VPo2 (space group C2/m, no. 12) was studied in r2SCAN+rVV10, where its volume equals 28.4 Å³/atom.
Within GGA-PBEsol, W18Ta4AsP (space group P4mm, no. 99) is found to have a volume of 15.8 Å³/atom.
Sc4CaO6 (space group Cmcm, no. 63) was studied in r²SCAN, where its volume equals 11.6 Å³/atom.
Cu6Ge5O18C (space group P1, no. 1) was studied in r2SCANh, where its volume equals 15.9 Å³/atom.
Within r²SCAN, InRu3Sc4 (space group P4/mmm, no. 123) is found to have a volume of 17.6 Å³/atom.
Within r²SCAN, SbAs7O20 (space group P1, no. 1) is found to have a volume of 11.9 Å³/atom.
Zr15WN16 (space group Im-3m) was studied in r²SCAN, where its volume equals 11.9 Å³/atom.
BaNi2Al9 (space group P6/mmm) was studied in r²SCAN, where its volume equals 17.8 Å³/atom.
La2BaTe4 (space group I-42d, no. 122) was studied in r2SCAN+rVV10, where its volume equals 34.3 Å³/atom.
Within r2SCAN+rVV10, PdCs8I6 (space group Pm-3m, no. 221) is found to have a volume of 48.9 Å³/atom.
Within r²SCAN, Pt3Ba4Si20 (space group Pm-3n, no. 223) is found to have a volume of 20.7 Å³/atom.
MoSc2O6 (space group P42/mnm, no. 136) was studied in HSE06, where its volume equals 11.6 Å³/atom.